LaPdPb(10-10) surface (P-62m, No. 189), 20.1 Å film by vdW-DF3-opt2 -> work function 3.23 eV
Ca2Pd6As3(10-10) surface (P-62m, No. 189), 12.6 Å film by DFT-r2SCAN -> work function 3.89 eV
La2AuGe(110) surface (Fm-3m, No. 225), 5.3 Å film by DFT-r2SCAN -> work function 2.86 eV
HfNi2Te3(110) surface (C2/m, No. 12), 11.2 Å film by DFT-r2SCAN -> work function 4.74 eV
Ti4Ru(11-20) surface (R-3m, No. 166), 8.8 Å film by vdW-DF -> work function 3.67 eV
Y3Pd2Ga3Ge(10-10) surface (P-62m, No. 189), 19.1 Å film by DFT-r2SCAN -> work function 3.22 eV
TiNb2C2(110) surface (C2/c, No. 15), 13.3 Å film by DFT-HSE06 -> work function 3.54 eV
Nb2VAu2(001) surface (I4/mmm, No. 139), 22.8 Å film by DFT-HSE06 -> work function 4.75 eV
MgAlB4 (P6/mmm), (11-20) surface, 6.1 Å film by DFT-r2SCAN -> work function 4.66 eV
LaCrAs2, (11-20) surface slab, about 8 Å thick (on the ordered crystal's own axes), with Y for the outermost La by HSEsol -> work function 3.84 eV
LaAg3Zn2(10-10) surface (P63/mmc, No. 194), 11.8 Å film by DFT-HSE06 -> work function 3.77 eV
LaAuAgGe2 (I-4m2), (100) surface, 8.7 Å film by DFT-HSE06 -> work function 3.70 eV
ZrIr2Si, (001) film, about 10 Å thick (on the ordered crystal's own axes), with Ru for the outermost Ir by DFT-r2SCAN -> work function 3.50 eV
Y3NbRu4 (P4/mmm), (110) surface, 11.6 Å film by DFT-HSE06 -> work function 3.60 eV
RaWF6(11-20) surface (R-3m, No. 166), 3.8 Å film by DFT-PBEsol -> work function 3.27 eV
MgSc3In(001) surface (Cmcm, No. 63), 9.3 Å film by vdW-DF3-opt1 -> work function 3.70 eV
Sc3PTe (P21/m), (010) surface, 3.9 Å film by DFT-r2SCAN -> work function 3.29 eV
ordered PbS0.75Se0.25(100) surface (Pmmn, No. 59), 6.3 Å film by DFT-PBEsol -> work function 4.34 eV
MgYCu2(110) surface (Fm-3m, No. 225), 7.0 Å film by DFT-r2SCAN -> work function 3.19 eV
Zr3NbBi, (001) film, about 11 Å thick (on the ordered crystal's own axes), with As for the outermost Bi by DFT-PBEsol -> work function 3.94 eV
L12 TaRh3(111) surface (Pm-3m, No. 221), 13.3 Å film by optPBE-vdW -> work function 5.14 eV
BaMgAg(001) surface (Pnma, No. 62), 4.5 Å film by r2SCAN+SOC -> work function 2.13 eV
SrMg2Y(110) surface (P4/mmm, No. 123), 11.1 Å film by DFT-PBEsol -> work function 3.29 eV
NiAgAl2(110) surface (P4/mmm, No. 123), 12.3 Å film by TM -> work function 4.58 eV
CaIrIn4(001) surface (Pmma, No. 51), 14.9 Å film by DFT-HSE06 -> work function 3.50 eV
Ag2PO4 (Fddd), (001) surface, 11.8 Å film by DFT-r2SCAN -> work function 6.95 eV
B2 ScAu(110) surface, 14.2 Å film by r2SCAN+SOC -> work function 3.70 eV
Cu8In (I4/mmm), (100) surface, 7.8 Å film by rev-vdW-DF2 -> work function 4.71 eV
Mg3Y2Co2(100) surface (Cmmm, No. 65), 5.6 Å film by DFT-HSE06 -> work function 3.51 eV
Ta5Nb2Ni6(10-11) surface (R-3m, No. 166), 12.5 Å film by HISS -> work function 4.31 eV
La3PSe2(001) surface (Immm, No. 71), 12.8 Å film by DFT-HSE06 -> work function 2.39 eV
Fe6PtNi2(100) surface (C2/m, No. 12), 10.5 Å film by DFT-r2SCAN -> work function 3.88 eV